Calculated properties

DFT-r2SCAN gives the (211) surface of Pt3Al (space group Pm-3m) an electron work function of 5.00 eV.
r²SCAN+rVV10 gives the (110) IrSb2 surface (space group Pa-3) an electron work function of 4.58 eV.
DFT-r2SCAN gives the (01-15) HfV2C2 surface (space group R-3m) an electron work function of 4.12 eV.
r²SCAN+rVV10 predicts that the (100) Pd2Pt5Bi surface (space group I4/mmm) has an electron work function of 4.73 eV.
DFT-r2SCAN gives the (211) surface of Zr3Si2 (space group P4/mbm) an electron work function of 3.69 eV.
DFT-r2SCAN predicts that the (10-3) surface of Nd5NSe4 (space group P21/m) has an electron work function of 2.86 eV.
r²SCAN+rVV10 predicts that the (0001) Y7N6F2 surface (space group R-3m) has an electron work function of 2.43 eV.
DFT-r2SCAN gives the (001) FeRuIrGe surface (space group P4/nmm) an electron work function of 4.81 eV.
DFT-r2SCAN predicts that the (100) Zn26CrO27 surface (space group Fm-3m) has an electron work function of 3.03 eV.
DFT-r2SCAN gives the (0001) Tl2Sc6Sb3Te6 surface (space group R-3) an electron work function of 3.94 eV.
DFT-r2SCAN predicts that the (110) RhPdIn2 surface (space group Fm-3m) has an electron work function of 4.60 eV.
DFT-r2SCAN predicts that the (100) Rh2Ir2Si3As surface (space group P2_1/c) has an electron work function of 5.03 eV.
DFT-r2SCAN gives the (11-24) TbCoP surface (space group P6_3/mmc) (NM calculation) an electron work function of 3.60 eV.
DFT-r2SCAN predicts that the (001) W10Ge10Si9 surface (space group P-4) has an electron work function of 4.64 eV.
DFT-r2SCAN gives the (114) surface of VW (space group Imma) an electron work function of 4.40 eV.
r²SCAN+rVV10 gives the (10-14) Th2CAs surface (space group R-3m) an electron work function of 2.87 eV.
DFT-PBEsol gives the (001) Ba3NTe surface (space group Cmcm) an electron work function of 2.21 eV.
r²SCAN+rVV10 predicts that the (01-12) bismuth diselenide surface (space group P-3m1) has an electron work function of 5.11 eV.
DFT-r2SCAN gives the (20-3) Hf5O2N5 surface (space group C2/m) an electron work function of 4.09 eV.
DFT-r2SCAN predicts that the (11-1) BaIr2P2 surface (space group C2/c) has an electron work function of 2.58 eV.
DFT-r2SCAN gives the (01-13) Ti9O2N4 surface (space group P-3c1) an electron work function of 3.16 eV.
DFT-r2SCAN gives the (011) Ni3Al2Si3 surface (space group Pmmn) (NM calculation) an electron work function of 4.70 eV.
DFT-r2SCAN predicts that the (10-10) Mn2Ni3Ga surface (space group P6_3/mmc) has an electron work function of 4.28 eV.
r²SCAN+rVV10 predicts that the (112) surface of Rh3Ga4 (space group P4/mmm) has an electron work function of 4.87 eV.
DFT-r2SCAN gives the (210) Zr2Sn surface (space group Pnma) an electron work function of 4.16 eV.
RPBE gives the (010) ordered CsPt2Ge1.5Si0.5 surface (space group Cmcm) an electron work function of 1.38 eV.
r²SCAN+rVV10 gives the (321) surface of SnGe4 (space group I41/a) an electron work function of 4.49 eV.
DFT-r2SCAN gives the (010) OsIr2 surface (space group Immm) an electron work function of 4.92 eV.
DFT-r2SCAN gives the (100) Zr3AlGe2Si3 surface (space group Fdd2) an electron work function of 3.43 eV.
DFT-PBEsol gives the (110) KMo4O6 surface (space group P4/mbm) an electron work function of 2.65 eV.
DFT-r2SCAN gives the (10-12) ErPt3Ga2 surface (space group P6_3/mmc) an electron work function of 3.77 eV.
DFT-r2SCAN gives the (10-17) TmHfN2 surface (space group R-3m) an electron work function of 2.72 eV.